Calculated properties

Within TASK on r²SCAN geometries, the P-4m2 phase of Si₃Ge in which carbon substitutes for 4.17% of the silicon atoms (1.5×10²¹ dopants per cm³) (ordered alloy, periodic array of neutral dopants, site beside 4 Si, at the undoped r2SCAN lattice, site symmetry -42m, no spin-orbit coupling) (remark: not checked against measurements; another form is close in energy, and other methods may prefer it) is found to have an energy of the conduction valley at 0.33 of the way from Γ to Z relative to the band edge (undoped host) of 0.254 eV and a change on doping in the energy of the conduction valley at 0.33 of the way from Γ to Z relative to the band edge of 0.073 eV. Within LAK on r²SCAN geometries, Bi-doped Si₃Ge (P-4m2, 2.08% of Ge sites substituted, 2.5×10²⁰ cm⁻³) (atomically ordered alloy, neutral dopants on a regular lattice, r2SCAN cell of the dopant-free crystal, SOC off) (remark: not checked against measurements) is found to have an energy of the conduction valley at 0.33 of the way from Γ to Z relative to the band edge (undoped host) of 0.156 eV and a change on doping in the energy of the conduction valley at 0.33 of the way from Γ to Z relative to the band edge of 0.061 eV. In-doped Si₃Ge (P-4m2, 1.56% of Ge sites substituted, 1.9×10²⁰ cm⁻³) (atomically ordered alloy, neutral dopants on a regular lattice, r2SCAN cell of the dopant-free crystal, SOC off) was studied in TASK on r²SCAN geometries (remark: not checked against measurements), where its energy of the conduction valley at 0.33 of the way from Γ to Z relative to the band edge (undoped host) equals 0.254 eV and its change on doping in the energy of the conduction valley at 0.33 of the way from Γ to Z relative to the band edge equals -0.002 eV. In-doped Si₃Ge (P-4m2, 1.04% of Si sites substituted, 3.8×10²⁰ cm⁻³) (ordered alloy, periodic array of neutral dopants, site beside 2 Si and 2 Ge, at the undoped r2SCAN lattice, site symmetry mm2, no spin-orbit coupling) was studied in TASK on r²SCAN geometries (remark: not checked against measurements; another form is close in energy, and other methods may prefer it), where its energy of the conduction valley at 0.33 of the way from Γ to Z relative to the band edge (undoped host) equals 0.254 eV and its change on doping in the energy of the conduction valley at 0.33 of the way from Γ to Z relative to the band edge equals 0.003 eV.